{"compound": "OH/H-terminated Si0.5Ge0.5(100) (OH on Si and H on Ge in each dimer, alternating sides of the row)", "system": "etch step (*Ge)(*GeH)(*Si)Si(OH) + HBr(g) → (*Ge)(*Si)SiBr(OH) + *GeH2 (HBr breaking the Si-Ge dimer bond), initial d(Si–O) = 1.66 Å, d(Si–Si) = 2.36 Å, d(Si–Ge) = 2.40 and 2.46 Å at the reacting Si, 2.46 Å bond cleaved, 1.22 nm² supercell", "method": "HSE06-D3(BJ)//r²SCAN+rVV10", "remark": "not checked against measurements; one random arrangement of the alloy", "ΔE_ads prior to reaction (< 0 when bound) [eV]": -0.50, "ΔE (separated reactants → product) [eV]": -1.12}
{"compound": "cassiterite (tin dioxide)", "system": "(V_{Sn} + Nb_{Sn}) complex, ground-state configuration in each charge state", "method": "DD-r²SCAN", "remark": "not checked against measurements", "relaxation volume at charge -2, Fermi level at the top of the valence band [Å³]": 6.5, "relaxation volume (charge state -2, electron reservoir at the CBM) [Å³]": -10.7}
{"compound": "third intermediate in the aqueous oxidation of the Cd-Te bond of Cd(OH)(H2O)2-TeH (a cluster model of CdTe) by H2O2", "system": "3 further explicit waters, etchant at 1 mol/L, multistep oxidation; at this point: with the bond whole and a new group other than water on the metal after the oxidant has split", "method": "ωB97M-V/SMD//B3LYP-D4", "Cd–Te(leaving group) Wiberg bond index": 0.41, "IAO partial charge of the central Cd [e]": 1.43, "intrinsic atomic orbital (IAO) charge of the departing tellurium [e]": 0.61}
{"compound": "monoclinic zirconia", "system": "(Ga_{Zr} + Cl_{O}) complex, charge +1, spin 1/2, on the O site with 3 Zr at a mean 2.09 Å, about C1 symmetry, nucleus: O with 1 Ga at 1.89 Å and 2 Zr at 2.10 to 2.13 Å, 2.72 Å from the atom with the most spin", "method": "DD-PBE0 on HSE06 geometries", "remark": "this charge is never the stable one", "¹⁷O Fermi contact term [MHz]": -3.46, "¹⁷O anisotropic HFCC A_aniso (A∥ = A_iso + 2A_aniso) [MHz]": -4.26, "eQV_zz/h at the ¹⁷O nucleus [MHz]": -3.59, "integrated spin magnetization in the atom's Voronoi volume [electrons]": 0.023}
{"compound": "hydroxylated α-Al2O3(0001), with 15.3 bridging OH per nm²", "system": "C atom (bonded to 3 C; 3.0 Å above the adsorbate-free surface's top heavy atom) of intact adsorbed Mg(EtCp)2, coverage 0.73 per nm²", "method": "r²SCAN ΔSCF on r²SCAN+rVV10 geometries", "remark": "not checked against measurements; partly dissociated, with a bond stretched by over 18%", "core-level C 1s binding-energy shift (relative to C bonded to 3 C and Mg in gaseous Mg(EtCp)2) [eV]": -2.83, "initial-state part of the C 1s shift (relative to C bonded to 3 C and Mg in gaseous Mg(EtCp)2) [eV]": -1.87, "final-state (screening) part of the C 1s shift (relative to C bonded to 3 C and Mg in gaseous Mg(EtCp)2) [eV]": -0.96}
{"compound": "reaction Ir(Me-amd)(CO)2* → Ir(CO)2* + Me-amd* on Ir(111) precovered with 7.4 Si per nm²", "system": "1.61 nm² cell, Me-amd: N,N'-dimethylacetamidinate", "method": "harmonic transition-state theory on rev-vdW-DF2", "remark": "this method missed its lab check on clean surfaces' barriers; the barrier may be far too high, as the path may not begin at the reactant's lowest pose; the path may rise further; only an estimate, as no saddle converged; may be too fast, as any rise to the separated fragments isn't counted", "log10 of the reactive sticking probability at 300 °C": 0.0}
{"compound": "clean (0001) surface of ruthenium", "system": "band of the C-C stretch of CH bonded to two C and two Ru (mixed with the bend of CH bonded to two C and Ru; the higher in wavenumber of 2 such; one mode per cell) at the reacting site after the step RuCp2 → C10H9Ru* + H* (RuCp2 dissociates at a C-H bond of a ring), simulation cell of 1.0 nm²", "method": "rev-vdW-DF2", "remark": "the product may have lower forms", "bond length averaged over the stretching bonds [Å]": 1.506}
{"compound": "HNMe2 adsorbed on fluorinated bixbyite In2O3(111), with 10.1 F per nm²", "system": "adsorbed as the whole molecule, 0.56 per square nanometre", "method": "r²SCAN+rVV10", "remark": "one of several forms of this termination", "shortest bond from adsorbate N to surface In [Å]": 2.29, "min. d(H···F), H-bond with the adsorbed molecule's N-H as the donor [Å]": 1.97, "largest Δr(C–N) upon adsorption [Å]": 0.031, "largest Δr(C–H) upon adsorption [Å]": -0.010}